Calculated properties

## rock-salt TiC (Fm-3m), Ga on Ti's site
PBEsol results
remark: not checked against measurements
ΔEf at a hydrostatic volume change ΔV/V0 = -1.5%: 37 meV
ΔEf at a hydrostatic volume change ΔV/V0 = +1.5%: -38 meV
change in defect formation energy at -2% biaxial strain in the (001) plane: 48 meV
change in defect formation energy at +2% biaxial strain in the (001) plane: -109 meV
formation energy change ΔE_form (uniaxial stress ∥ [100], -1% strain): 11 meV
formation energy change ΔE_form (uniaxial stress ∥ [100], +1% strain): -20 meV

## alpha-GaN, substitutional tungsten impurity at the gallium site (W_Ga), most favourable atomic arrangement for each defect charge
HSE06 results
remark: not checked against measurements
formation energy relative to the unstrained crystal at -1.5% hydrostatic volume strain, charge +1, Fermi energy at the valence band edge: 97 meV
formation energy relative to the unstrained crystal at +1.5% hydrostatic volume strain, charge +1, Fermi energy at the valence band edge: -93 meV
change in defect formation energy at -2% biaxial strain in the (001) plane for charge state +1, with the Fermi level at the VBM: 327 meV
change in defect formation energy at +2% biaxial strain in the (001) plane for charge state +1, with the Fermi level at the VBM: -188 meV
change in defect formation energy at -1% strain under uniaxial stress along [100] for charge state +1, most favorable orientation, Fermi level at the VBM: 92 meV
change in defect formation energy at +1% strain under uniaxial stress along [100] for charge state +1, most favorable orientation, Fermi level at the VBM: -20 meV

## orthorhombic Hf1 O2 (Pca21, #29), vacancy–titanium defect pair (Vac_Hf–Ti_Hf), most favourable atomic arrangement for each defect charge
HSE06 results
remark: not checked against measurements
formation energy relative to the unstrained crystal at -1.5% hydrostatic volume strain, charge -2, Fermi energy at the valence band edge: 43 meV
formation energy relative to the unstrained crystal at +1.5% hydrostatic volume strain, charge -2, Fermi energy at the valence band edge: -75 meV
change in defect formation energy at -2% biaxial strain in the (001) plane for charge state -2, with the Fermi level at the VBM: -346 meV
change in defect formation energy at +2% biaxial strain in the (001) plane for charge state -2, with the Fermi level at the VBM: 5 meV
formation energy change ΔE_form at the VBM for defect charge -2 (uniaxial stress ∥ [100], -1% strain): -107 meV
formation energy change ΔE_form at the VBM for defect charge -2 (uniaxial stress ∥ [100], +1% strain): 81 meV

## beta-Si3N4, phosphorus–oxygen defect pair (P_Si–O_N), most favourable atomic arrangement for each defect charge
HSE06 results
remark: not checked against measurements
formation energy relative to the unstrained crystal at -1.5% hydrostatic volume strain, charge -2, Fermi energy at the valence band edge: 116 meV
formation energy relative to the unstrained crystal at +1.5% hydrostatic volume strain, charge -2, Fermi energy at the valence band edge: -137 meV
change in defect formation energy at -2% biaxial strain in the (001) plane for charge state -2, with the Fermi level at the VBM: 83 meV
change in defect formation energy at +2% biaxial strain in the (001) plane for charge state -2, with the Fermi level at the VBM: -243 meV
change in defect formation energy at -1% strain under uniaxial stress along [100] for charge state -2, most favorable orientation, Fermi level at the VBM: -7 meV
change in defect formation energy at +1% strain under uniaxial stress along [100] for charge state -2, most favorable orientation, Fermi level at the VBM: -43 meV

## m-ZrO2, substitutional gold impurity at the zirconium site (Au_Zr), most favourable atomic arrangement for each defect charge
HSE06 results
remark: not checked against measurements
formation energy relative to the unstrained crystal at -1.5% hydrostatic volume strain, charge -1, Fermi energy at the valence band edge: 71 meV
formation energy relative to the unstrained crystal at +1.5% hydrostatic volume strain, charge -1, Fermi energy at the valence band edge: -84 meV
change in defect formation energy at -2% biaxial strain in the (001) plane for charge state -1, with the Fermi level at the VBM: 397 meV
change in defect formation energy at +2% biaxial strain in the (001) plane for charge state -1, with the Fermi level at the VBM: -283 meV
formation energy change ΔE_form at the VBM for defect charge -1 (uniaxial stress ∥ [100], -1% strain): 17 meV
formation energy change ΔE_form at the VBM for defect charge -1 (uniaxial stress ∥ [100], +1% strain): -29 meV

## HfZrO4 (Pc), S on O's site, an ordered alloy, in its lowest form at each charge
HSE06 results
remark: not checked against measurements
formation energy relative to the unstrained crystal at -1.5% hydrostatic volume strain, charge +2, Fermi energy at the valence band edge: 278 meV
formation energy relative to the unstrained crystal at +1.5% hydrostatic volume strain, charge +2, Fermi energy at the valence band edge: -286 meV
change in defect formation energy at -2% biaxial strain in the (001) plane for charge state +2, with the Fermi level at the VBM: 478 meV
change in defect formation energy at +2% biaxial strain in the (001) plane for charge state +2, with the Fermi level at the VBM: -491 meV
formation energy change ΔE_form at the VBM for defect charge +2 (uniaxial stress ∥ [100], -1% strain): 74 meV
formation energy change ΔE_form at the VBM for defect charge +2 (uniaxial stress ∥ [100], +1% strain): -73 meV

## cubic Sc2O3 (Ia-3), F on O's site, in its lowest form at each charge
HSE06 results
remark: not checked against measurements
formation energy relative to the unstrained crystal at -1.5% hydrostatic volume strain, charge +1, Fermi energy at the valence band edge: 22 meV
formation energy relative to the unstrained crystal at +1.5% hydrostatic volume strain, charge +1, Fermi energy at the valence band edge: -23 meV
E_f(ε) − E_f(0) for charge state q = +1 with EF at the VBM, biaxial strain ε = -2% in the (001) plane, most favorable orientation: 77 meV
E_f(ε) − E_f(0) for charge state q = +1 with EF at the VBM, biaxial strain ε = +2% in the (001) plane, most favorable orientation: 43 meV
change in defect formation energy at -1% strain under uniaxial stress along [110] for charge state +1, most favorable orientation, Fermi level at the VBM: 10 meV
change in defect formation energy at +1% strain under uniaxial stress along [110] for charge state +1, most favorable orientation, Fermi level at the VBM: 5 meV

## C54 TiSi2 (Fddd), Ge on Ti's site
PBEsol results
remark: not checked against measurements
ΔEf at a hydrostatic volume change ΔV/V0 = -1.5%: 67 meV
ΔEf at a hydrostatic volume change ΔV/V0 = +1.5%: -74 meV
change in defect formation energy at -2% biaxial strain in the (001) plane: -62 meV
change in defect formation energy at +2% biaxial strain in the (001) plane: -49 meV
formation energy change ΔE_form (uniaxial stress ∥ [100], -1% strain): -38 meV
formation energy change ΔE_form (uniaxial stress ∥ [100], +1% strain): 18 meV

## α-quartz SiO2, fluorine–carbon defect pair (F_O–C_Si), most favourable atomic arrangement for each defect charge
HSE06 results
remark: not checked against measurements
formation energy relative to the unstrained crystal at -1.5% hydrostatic volume strain, charge +1, Fermi energy at the valence band edge: -62 meV
formation energy relative to the unstrained crystal at +1.5% hydrostatic volume strain, charge +1, Fermi energy at the valence band edge: 68 meV
change in defect formation energy at -2% biaxial strain in the (001) plane for charge state +1, with the Fermi level at the VBM: -177 meV
change in defect formation energy at +2% biaxial strain in the (001) plane for charge state +1, with the Fermi level at the VBM: 198 meV
change in defect formation energy at -1% strain under uniaxial stress along [100] for charge state +1, most favorable orientation, Fermi level at the VBM: -85 meV
change in defect formation energy at +1% strain under uniaxial stress along [100] for charge state +1, most favorable orientation, Fermi level at the VBM: 22 meV

## 4H-SiC (P63mc, #186), substitutional scandium impurity at the silicon site (Sc_Si), most favourable atomic arrangement for each defect charge
HSE06 results
remark: not checked against measurements
hydrostatic strain-induced shift in formation energy for charge state q = 0 at ΔV/V = -1.5%: 202 meV
hydrostatic strain-induced shift in formation energy for charge state q = 0 at ΔV/V = +1.5%: -199 meV
formation enthalpy change of the defect in charge state 0 with -2% equibiaxial strain in the (001) plane: 544 meV
formation enthalpy change of the defect in charge state 0 with +2% equibiaxial strain in the (001) plane: -575 meV
change in defect formation energy at -1% strain under uniaxial stress along [100] for charge state 0, most favorable orientation: 100 meV
change in defect formation energy at +1% strain under uniaxial stress along [100] for charge state 0, most favorable orientation: -122 meV

## monoclinic Ga1 In1 O4 Zn1 (P2/m, #10), zinc–gallium defect pair (Zn_Ga–Ga_Zn), ordered cations, ground-state configuration in each charge state
HSE06 results
remark: not checked against measurements
hydrostatic strain-induced shift in formation energy for charge state q = 0 at ΔV/V = -1.5%: 7 meV
hydrostatic strain-induced shift in formation energy for charge state q = 0 at ΔV/V = +1.5%: -6 meV
formation enthalpy change of the defect in charge state 0 with -2% equibiaxial strain in the (001) plane: 0 meV
formation enthalpy change of the defect in charge state 0 with +2% equibiaxial strain in the (001) plane: 12 meV
formation energy relative to the unstrained crystal at -1% strain under [100] uniaxial stress, defect charge 0: -16 meV
formation energy relative to the unstrained crystal at +1% strain under [100] uniaxial stress, defect charge 0: 16 meV

## Si-I, osmium interstitial defect (Os_i), most favourable atomic arrangement for each defect charge
HSE06 results
formation energy relative to the unstrained crystal at -1.5% hydrostatic volume strain, charge -1, Fermi energy at the valence band edge: -13 meV
formation energy relative to the unstrained crystal at +1.5% hydrostatic volume strain, charge -1, Fermi energy at the valence band edge: 14 meV

## rhombohedral LaAlO3, oxygen–aluminum divacancy (Vac_O–Vac_Al), most favourable atomic arrangement for each defect charge
HSE06 results
remark: rough, as the host's stress is far from linear; not checked against measurements
formation energy relative to the unstrained crystal at -1.5% hydrostatic volume strain, charge -1, Fermi energy at the valence band edge: 65 meV
formation energy relative to the unstrained crystal at +1.5% hydrostatic volume strain, charge -1, Fermi energy at the valence band edge: -84 meV
change in defect formation energy at +2% biaxial strain in the (001) plane for charge state -1, with the Fermi level at the VBM: -368 meV
change in defect formation energy at -1% strain under uniaxial stress along [100] for charge state -1, most favorable orientation, Fermi level at the VBM: -94 meV
change in defect formation energy at +1% strain under uniaxial stress along [100] for charge state -1, most favorable orientation, Fermi level at the VBM: -84 meV

## alpha-W, tin substitutional (Sn_W)
PBEsol results
remark: this method missed its lab check
ΔEf at a hydrostatic volume change ΔV/V0 = -1.5%: 103 meV
ΔEf at a hydrostatic volume change ΔV/V0 = +1.5%: -105 meV
change in defect formation energy at -2% biaxial strain in the (110) plane: 146 meV
change in defect formation energy at +2% biaxial strain in the (110) plane: -180 meV
formation energy change ΔE_form (uniaxial stress ∥ [100], -1% strain): 22 meV
formation energy change ΔE_form (uniaxial stress ∥ [100], +1% strain): -39 meV

## face-centered cubic Pt, niobium substitutional (Nb_Pt)
PBEsol results
remark: this method missed its lab check
ΔEf at a hydrostatic volume change ΔV/V0 = -1.5%: 40 meV
ΔEf at a hydrostatic volume change ΔV/V0 = +1.5%: -39 meV
change in defect formation energy at -2% biaxial strain in the (111) plane: 101 meV
change in defect formation energy at +2% biaxial strain in the (111) plane: 20 meV
formation energy change ΔE_form (uniaxial stress ∥ [100], -1% strain): 6 meV
formation energy change ΔE_form (uniaxial stress ∥ [100], +1% strain): -3 meV

## zinc-blende Si0.5Ge0.5, vacancy–boron defect pair (Vac_Si–B_Ge), atomically ordered alloy, global-minimum geometry for each charge state q
HSE06 results
remark: not checked against measurements
formation energy relative to the unstrained crystal at -1.5% hydrostatic volume strain, charge +1, Fermi energy at the valence band edge: -163 meV
formation energy relative to the unstrained crystal at +1.5% hydrostatic volume strain, charge +1, Fermi energy at the valence band edge: 136 meV
E_f(ε) − E_f(0) for charge state q = +1 with EF at the VBM, biaxial strain ε = +2% in the (001) plane, most favorable orientation: 338 meV
change in defect formation energy at -1% strain under uniaxial stress along [110] for charge state +1, most favorable orientation, Fermi level at the VBM: -69 meV
change in defect formation energy at +1% strain under uniaxial stress along [110] for charge state +1, most favorable orientation, Fermi level at the VBM: 44 meV

## wurtzite AlN, substitutional germanium impurity at the nitrogen site (Ge_N), most favourable atomic arrangement for each defect charge
HSE06 results
remark: not checked against measurements
hydrostatic strain-induced shift in formation energy for charge state q = 0 at ΔV/V = -1.5%: 370 meV
hydrostatic strain-induced shift in formation energy for charge state q = 0 at ΔV/V = +1.5%: -363 meV
formation enthalpy change of the defect in charge state 0 with -2% equibiaxial strain in the (001) plane: 627 meV
formation enthalpy change of the defect in charge state 0 with +2% equibiaxial strain in the (001) plane: -828 meV
change in defect formation energy at -1% strain under uniaxial stress along [100] for charge state 0, most favorable orientation: 60 meV
change in defect formation energy at +1% strain under uniaxial stress along [100] for charge state 0, most favorable orientation: -161 meV

## corundum (Al2O3), substitutional bromine impurity at the oxygen site (Br_O), most favourable atomic arrangement for each defect charge
HSE06 results
remark: not checked against measurements
formation energy relative to the unstrained crystal at -1.5% hydrostatic volume strain, charge +1, Fermi energy at the valence band edge: 396 meV
formation energy relative to the unstrained crystal at +1.5% hydrostatic volume strain, charge +1, Fermi energy at the valence band edge: -387 meV
change in defect formation energy at -2% biaxial strain in the (001) plane for charge state +1, with the Fermi level at the VBM: 868 meV
change in defect formation energy at +2% biaxial strain in the (001) plane for charge state +1, with the Fermi level at the VBM: -623 meV
change in defect formation energy at -1% strain under uniaxial stress along [100] for charge state +1, most favorable orientation, Fermi level at the VBM: 142 meV
change in defect formation energy at +1% strain under uniaxial stress along [100] for charge state +1, most favorable orientation, Fermi level at the VBM: -132 meV

## fcc Ir (Fm-3m), Sb on Ir's site
PBEsol results
remark: this method missed its lab check
ΔEf at a hydrostatic volume change ΔV/V0 = -1.5%: 182 meV
ΔEf at a hydrostatic volume change ΔV/V0 = +1.5%: -180 meV
change in defect formation energy at -2% biaxial strain in the (111) plane: 333 meV
change in defect formation energy at +2% biaxial strain in the (111) plane: -391 meV
formation energy change ΔE_form (uniaxial stress ∥ [100], -1% strain): 47 meV
formation energy change ΔE_form (uniaxial stress ∥ [100], +1% strain): -58 meV

## hexagonal GeO2, substitutional silicon impurity at the germanium site (Si_Ge), most favourable atomic arrangement for each defect charge
HSE06 results
remark: not checked against measurements
hydrostatic strain-induced shift in formation energy for charge state q = 0 at ΔV/V = -1.5%: -13 meV
hydrostatic strain-induced shift in formation energy for charge state q = 0 at ΔV/V = +1.5%: 12 meV
formation enthalpy change of the defect in charge state 0 with -2% equibiaxial strain in the (001) plane: -11 meV
formation enthalpy change of the defect in charge state 0 with +2% equibiaxial strain in the (001) plane: 13 meV
change in defect formation energy at -1% strain under uniaxial stress along [100] for charge state 0, most favorable orientation: -4 meV
change in defect formation energy at +1% strain under uniaxial stress along [100] for charge state 0, most favorable orientation: -2 meV

## beta-Ga2O3, fluorine–carbon defect pair (F_O–C_O), most favourable atomic arrangement for each defect charge
HSE06 results
remark: not checked against measurements
formation energy relative to the unstrained crystal at -1.5% hydrostatic volume strain, charge -1, Fermi energy at the valence band edge: 210 meV
formation energy relative to the unstrained crystal at +1.5% hydrostatic volume strain, charge -1, Fermi energy at the valence band edge: -211 meV
change in defect formation energy at -2% biaxial strain in the (001) plane for charge state -1, with the Fermi level at the VBM: 455 meV
change in defect formation energy at +2% biaxial strain in the (001) plane for charge state -1, with the Fermi level at the VBM: -550 meV
formation energy change ΔE_form at the VBM for defect charge -1 (uniaxial stress ∥ [100], -1% strain): 68 meV
formation energy change ΔE_form at the VBM for defect charge -1 (uniaxial stress ∥ [100], +1% strain): -70 meV

## FeSi-type CoSi, substitutional silver impurity at the cobalt site (Ag_Co)
PBEsol results
remark: not checked against measurements
ΔEf at a hydrostatic volume change ΔV/V0 = -1.5%: 196 meV
ΔEf at a hydrostatic volume change ΔV/V0 = +1.5%: -188 meV
change in defect formation energy at -2% biaxial strain in the (001) plane: 330 meV
change in defect formation energy at +2% biaxial strain in the (001) plane: -292 meV
formation energy change ΔE_form (uniaxial stress ∥ [100], -1% strain): 58 meV
formation energy change ΔE_form (uniaxial stress ∥ [100], +1% strain): -54 meV

## CaF2-type CoSi2, substitutional gallium impurity at the cobalt site (Ga_Co)
PBEsol results
remark: not checked against measurements
ΔEf at a hydrostatic volume change ΔV/V0 = -1.5%: 176 meV
ΔEf at a hydrostatic volume change ΔV/V0 = +1.5%: -175 meV
change in defect formation energy at -2% biaxial strain in the (001) plane: 192 meV
change in defect formation energy at +2% biaxial strain in the (001) plane: -188 meV
formation energy change ΔE_form (uniaxial stress ∥ [100], -1% strain): 28 meV
formation energy change ΔE_form (uniaxial stress ∥ [100], +1% strain): -28 meV

## cubic Mg1 O1 (Fm-3m, #225), sodium–fluorine defect pair (Na_Mg–F_O), most favourable atomic arrangement for each defect charge
HSE06 results
remark: not checked against measurements
hydrostatic strain-induced shift in formation energy for charge state q = 0 at ΔV/V = -1.5%: 88 meV
hydrostatic strain-induced shift in formation energy for charge state q = 0 at ΔV/V = +1.5%: -89 meV
formation energy relative to the unstrained crystal at -2% biaxial strain in the (001) plane, most stable orientation, defect charge 0: 136 meV
formation energy relative to the unstrained crystal at +2% biaxial strain in the (001) plane, most stable orientation, defect charge 0: -208 meV
change in defect formation energy at -1% strain under uniaxial stress along [110] for charge state 0, most favorable orientation: 31 meV
change in defect formation energy at +1% strain under uniaxial stress along [110] for charge state 0, most favorable orientation: -52 meV

## B2 NiAl, substitutional yttrium impurity at the aluminum site (Y_Al)
PBEsol results
remark: not checked against measurements
ΔEf at a hydrostatic volume change ΔV/V0 = -1.5%: 228 meV
ΔEf at a hydrostatic volume change ΔV/V0 = +1.5%: -222 meV
change in defect formation energy at -2% biaxial strain in the (001) plane: 234 meV
change in defect formation energy at +2% biaxial strain in the (001) plane: -179 meV
formation energy change ΔE_form (uniaxial stress ∥ [100], -1% strain): 34 meV
formation energy change ΔE_form (uniaxial stress ∥ [100], +1% strain): -29 meV

## orthorhombic N2 O1 Si2 (Cmc21, #36), hydrogen–boron defect pair (H_i–B_Si), most favourable atomic arrangement for each defect charge
HSE06 results
remark: the supercell may bias an open shell's anisotropy; not checked against measurements
formation energy relative to the unstrained crystal at -1.5% hydrostatic volume strain, charge +1, Fermi energy at the valence band edge: -163 meV
change in defect formation energy at -2% biaxial strain in the (001) plane for charge state +1, with the Fermi level at the VBM: -473 meV
formation energy change ΔE_form at the VBM for defect charge +1 (uniaxial stress ∥ [100], -1% strain): -92 meV

## wurtzite ZnO (P63mc), interstitial Zn, in its lowest form at each charge
HSE06 results
remark: not checked against measurements
formation energy relative to the unstrained crystal at -1.5% hydrostatic volume strain, charge +2, Fermi energy at the valence band edge: 187 meV
formation energy relative to the unstrained crystal at +1.5% hydrostatic volume strain, charge +2, Fermi energy at the valence band edge: -185 meV
change in defect formation energy at -2% biaxial strain in the (001) plane for charge state +2, with the Fermi level at the VBM: 384 meV
change in defect formation energy at +2% biaxial strain in the (001) plane for charge state +2, with the Fermi level at the VBM: -384 meV
formation energy change ΔE_form at the VBM for defect charge +2 (uniaxial stress ∥ [100], -1% strain): 86 meV
formation energy change ΔE_form at the VBM for defect charge +2 (uniaxial stress ∥ [100], +1% strain): -24 meV

## zinc-blende InP (F-43m, #216), antisite phosphorus on the indium sublattice (P_In), most favourable atomic arrangement for each defect charge
HSE06 results
formation energy relative to the unstrained crystal at -1.5% hydrostatic volume strain, charge +1, Fermi energy at the valence band edge: -68 meV
formation energy relative to the unstrained crystal at +1.5% hydrostatic volume strain, charge +1, Fermi energy at the valence band edge: 62 meV
E_f(ε) − E_f(0) for charge state q = +1 with EF at the VBM, biaxial strain ε = -2% in the (001) plane, most favorable orientation: -30 meV
E_f(ε) − E_f(0) for charge state q = +1 with EF at the VBM, biaxial strain ε = +2% in the (001) plane, most favorable orientation: 187 meV
change in defect formation energy at -1% strain under uniaxial stress along [110] for charge state +1, most favorable orientation, Fermi level at the VBM: 3 meV
change in defect formation energy at +1% strain under uniaxial stress along [110] for charge state +1, most favorable orientation, Fermi level at the VBM: 20 meV